Simulation summary

Ag5Al2(110) (I4/mmm), 10.8-Å-thick slab | r²SCAN | average DOS within approximately ±0.2 eV of the Fermi level: 0.335 states/eV per atom
ordered Hf0.5Ti0.5As0.5P0.5 (P-3m1) | PBEsol | elastic modulus C33: 246.2 GPa | elastic modulus C44: 138.3 GPa | Poisson's ratio ν_H in the Hill approximation: 0.250 | longitudinal sound speed in the polycrystalline material: 5.630 km/s | polycrystalline shear wave velocity: 3.252 km/s | Debye temperature from elastic constants: 417.8 K
Zn3SSe2(100) (I-4m2), 7.8-Å-thick slab | r²SCAN | surface energy per unit area: 0.44 J m⁻²
Y2Pd3RhGe4 (C222), Co substituting for Pd (4-fold site), 1 in 9 | r²SCAN+rVV10 | average DOS within approximately ±0.4 eV of the Fermi level: 0.471 states/eV per atom
WMoCr (P4/nmm) | PBEsol | mean atomic volume: 14.1 Å3/atom
Sr2OPo(100) (P4/nmm), 9.6-Å-thick slab | HSE06 | surface energy per unit area: 0.59 J m⁻²
TaNb2MoS8 (P-6m2), Sc substituting for Ta, 1 in 4 | MS-PBEl | average DOS within approximately ±0.4 eV of the Fermi level: 0.305 states/eV per atom | spin polarization near the Fermi level: -31.26 % | maximum local spin moment: 0.575 Bohr magnetons
Y5PtSe4 (Fmmm), S substituting for Se (site 1 of 2), 1 in 12 | r²SCAN | lattice constant a: 5.724 Å | unit-cell parameter b: 5.726 Å | lattice parameter c: 29.34 Å | average nearest-neighbor distance at the 6-coordinate dopant site: 2.873 Å | volume change per atom: -0.753 %
ordered Sr2ZnSb0.5P1.5 (Cm) | AM05 (remark: doubtful: it includes the strain energy of another functional's geometry) | formation enthalpy: -0.93 eV/atom
Pt5Ni (Pm) | r²SCAN (remark: doubtful) | average DOS within approximately ±0.4 eV of the Fermi level: 0.882 states/eV per atom | spin polarization near the Fermi level: -12.65 % | maximum local spin moment: 1.238 Bohr magnetons
Pd4SiP (I41/amd) | PBEsol | mean atomic volume: 15.1 Å3/atom
SrNi2Sb2(100) (P4/nmm), 8.9-Å-thick slab | LDA (remark: doubtful: it includes the strain energy of another functional's geometry) | surface energy per unit area: 1.07 J m⁻²